{"compound": "dissociation of Al(N(CH3)2)3F* into Al(N(CH3)2)2F* and N(CH3)2* on Al/Ir-terminated IrAl(110)", "method": "rev-vdW-DF2", "TS Al···N distance (bond cleavage) [Å]": 2.56, "imaginary frequency of the transition state (magnitude, rigid slab) [cm^-1]": 109, "q_Bader(ads) at the TS [e]": -0.97, "zero-point vibrational energy correction to the forward reaction barrier [eV]": -0.08}
{"compound": "amorphous SiCN:H dielectric whose H atomic fraction is 39% (represented by Si36N22C28H54)", "system": "reaction Si-H + H2 → Si-H + H2 of one molecule with one Si-H bond, at one 1.48 Å bond picked as typical, with the attacked Si bonded to 1 H, 1 N and 2 C, and the leaving H to 1 Si", "method": "r²SCAN+rVV10", "remark": "the glass is a bond-switching model", "change in zero-point energy on forming the prereaction complex from the gas-phase molecule and the empty glass [eV]": 0.05}
{"compound": "ZrO2", "space_group": "Pca21", "system": "Ni on Zr's site", "method": "r²SCAN with HSE06 band edges", "remark": "this method missed its lab check on levels", "ZPL of the conduction-band-to-defect transition (initial charge state -1) [eV]": 3.64, "Franck–Condon relaxation energy on electron trapping by the -1 charge state [eV]": 1.04, "average phonon energy ⟨ħω⟩ for electron trapping at a defect of charge -1 [meV]": 66, "lower limit on the Huang–Rhys factor for electron capture by a center of charge -1": 15.9, "classical energy barrier to non-radiative electron capture by the defect in charge state -1 [eV]": 1.62, "emission bandwidth at 300 K for electron capture by a center of charge -1 [eV]": 0.67}
{"compound": "reaction Ru(cymene)(chd)* + O* → Ru(cyclo[C(C(CH3)2)CHCHC(CH3)CHCH])(chd)* + OH* on Ru(0001)", "system": "chd: 1,3-cyclohexadiene, cymene: p-cymene", "method": "harmonic transition-state theory on rev-vdW-DF2", "remark": "this method missed its lab check on barriers; a bond is so stretched that an adsorbate may be little more than its pieces", "log10(k_rev/s⁻¹) at 300 °C, per site at unit coverages": -12.3}
{"compound": "the reaction CH2N* → CH2* + N* on Si-terminated tetragonal MoSi2(112)", "method": "harmonic transition-state theory on RPBE//rev-vdW-DF2", "remark": "the surface itself rearranges", "log10(k_f/s⁻¹) at 200 °C": 4.0, "log10(k_f/s⁻¹) at 300 °C": 5.6, "log10(k_f/s⁻¹) at 400 °C": 6.8, "log10(k_rev/s⁻¹) at 300 °C, per site at unit coverages": 1.0}
{"compound": "gaseous GeF4(NHMe2)", "system": "name: (dimethylamine)tetrafluorogermanium", "method": "ωB97M-V without VV10//ωB97X-D3(BJ)", "remark": "not checked against measurements", "isotropic static electronic polarizability [Å3]": 9.36}
{"compound": "an interstitial H2 molecule in amorphous In-Ga-Zn oxide (In:Ga:Zn = 1:3:2)", "system": "mean over sites beside voids", "method": "DD-PBE0", "remark": "a learned potential made the glass; not checked against measurements", "lowest one-step dissociation barrier of H2 to M–H and O–H (charge 0) [eV]": 0.84, "lowest single-hop migration barrier of H2 in charge state 0 [eV]": 0.94}
{"compound": "polar orthorhombic (Pca21) Hf0.5Zr0.5O2 with Ba on 3.12% of the cation sites and compensating vacancies on 1.56% of the O sites", "system": "(111) film at +3% biaxial strain, one quasi-random Zr16Hf15BaO63 cell", "method": "r²SCAN+rVV10", "ρ [g/cm3]": 7.833, "effective polar vibrational mode frequency [cm^-1]": 265}
{"compound": "monoclinic gallium sesquioxide", "system": "As substitutional on O, on the O site with 3 Ga neighbours at a mean 1.91 Å, net spin 0 μB at charge +3 and 1 μB at charge +2, in a metastable form at charge +3", "method": "HISS", "remark": "it has rearranged away from the named sites; one charge is never the lowest (negative U); the carrier changes its orbital on the way; from an extrapolated curve; such barriers missed their lab check, and real ones can be far lower", "height of the crossing point above the initial-state minimum in the configuration coordinate diagram, electron capture at q = +3 [eV]": 0.00}
{"compound": "orthorhombic Hf0.5Zr0.5O2 capacitor with W(001) electrodes and 6.0 excess oxygen atoms per nm²", "system": "W atom (bonded to 14 W at 2.69 to 3.27 Å; 3.2 Å into the electrode from the electrode's outer plane that the polarization points towards) in a stack", "method": "LAK ΔSCF on r²SCAN geometries", "remark": "atoms' shifts narrowly missed their lab check; one small model of the interface; the stack has a lower, rebuilt form", "tungsten 4f7/2 photoelectron binding energy E_b below the Fermi level, calibrated to one experimental reference line [eV]": 31.04, "W 4f chemical shift from the mean binding energy in the electrode interior [eV]": 0.01}
{"compound": "the gas-phase reaction Al(CH2CHCH2)(CH3)2 → Al(CH2CHCH2)(CH3) + CH3", "method": "a collision-limit estimate on PBE0-D3(BJ) with Lindemann falloff", "remark": "not checked against measurements", "log10 of an upper bound on the rate constant in s⁻¹ at 300 °C, in 100 Pa of N2": -11.1}
{"compound": "gas-phase dissociative electron attachment e⁻ + CF3CHFCHF2 → CHF2CHF⁻ (as loosely held pieces) + CF3", "system": "parent molecule: 1,1,1,2,3,3-hexafluoropropane", "method": "PBE0-D3(BJ)//ωB97X-D3(BJ)", "remark": "not checked against measurements", "thermodynamic threshold energy at 0 K [eV]": 2.10}
{"compound": "a-SiO_x with x = 1.5 (simulation cell: Si44O66)", "system": "reaction Si-Si + HF → Si-F + H-Si of one molecule with one Si-Si bond, at one 2.33 Å bond picked for a low transition state, with the attacked Si bonded to 2 O and 2 Si, and the leaving Si to 2 O and 2 Si at angles of 101°, 111° and 122° to the bond, in the product", "method": "r²SCAN+rVV10", "remark": "the glass is a bond-switching model", "internuclear distance r(Si–Si), attacked atom to leaving atom [Å]": 3.38, "internuclear distance r between the attacked silicon and the fluorine of the attacking molecule [Å]": 1.62, "distance of the transferred hydrogen atom from the molecule's fluorine atom [Å]": 2.25, "leaving Si–transferred H separation [Å]": 1.48}
{"compound": "an isolated pair of neutral Mg and Ni atoms", "system": "lowest electronic state found, spin-unrestricted", "method": "scalar-relativistic r²SCAN", "remark": "spin-contaminated, so the true ground state's may differ", "N↑ − N↓ at 1 Å separation": 0.00, "N↑ − N↓ at 1.1 Å separation": 0.00, "N↑ − N↓ at 1.2 Å separation": 0.00}
{"compound": "gaseous Nb(SiBrF2)Br4", "method": "ωB97X-D3(BJ)", "dipole moment μ [D]": 1.08}
{"compound": "S substituting for Si at the coincidence interface of B20 CoSi(001) with Ru(0001)", "system": "most stable site, one solute atom per 0.96 nm², matched at 5:15 surface cells, rotated by 11.6°, Ru strained by 2.5% and -1.4%", "method": "DFT (r2SCAN)", "remark": "an idealized interface, with no sites tried inside the Ru; the host has moments that may be an artifact; the interface was relaxed in a higher electronic state", "shortest S-Co distance from the solute [Å]": 2.19, "shortest S-Ru distance from the solute [Å]": 2.26, "shortest S-Si distance from the solute [Å]": 2.70, "net atomic charge of the S solute (Bader) [e]": -0.67, "S solute Voronoi volume [Å3]": 11.1}